Zn₃MgO₄ (P2₁/m) by r²SCAN -> volume 9.6 Å³ per atom
Ge3Si (Pmm2), In substituting for Ge (next to 4 Ge), 1 in 24 by HSE -> ΔE_sub 0.96 eV
ZnAg₂Cl₄ (I-4), neutral Ag vacancy (site 1 of 2), 35-atom simulation cell by r²SCAN -> average nearest-neighbor outward relaxation at the defect site -0.028 Å, maximum host-atom displacement 0.646 Å
CaCu2O3 (Pmmn), Cr substituting for Ca, 1 in 8 by HSE (remark: doubtful: the cells may be in different spin or electronic states, so their differences needn't come from the stated change) -> electronic density of states near the Fermi level (within about 0.4 eV) 0.059 states/eV per atom
NaLiTe (P-62m) by r²SCAN -> unit-cell edge length a 7.484 Å, unit-cell parameter c 4.563 Å
ZrGe₃(001) surface (Cmcm), film thickness 11.5 Å by LDA -> E_vac − EF 4.47 eV
AlAg₂Cu₂Ti (Amm2) by r²SCAN -> volume 14.6 Å³ per atom
L12 Pd₃Y (Pm-3m) by HSE -> electronic density of states near the Fermi level (within about 0.4 eV) 0.285 states/eV per atom
VTa₅CN₅ (P3m1), neutral vanadium vacancy, relative to the pure elements, supercell of 48 atoms by r²SCAN -> ΔEf 3.85 eV
GaAl₃Mg₁₀Ca₂ (C2) by GGA-PBEsol -> mean bond length at the Ga site for 9-fold coordination 2.912 Å, mean bond length at the Al site for 9-fold coordination 2.952 Å
Pu₄SeS₃ (Pm-3m) by r²SCAN -> electronic density of states near the Fermi level (within about 0.4 eV) 1.165 states/eV per atom, spin polarisation near the Fermi level 77.73 %, largest local spin magnetic moment μ_spin 5.096 μ_B
TaNb₂VO₈(010) surface (Imm2), film thickness 10.2 Å by GGA-PBEsol (remark: not the ground state) -> surface energy 0.68 J/m2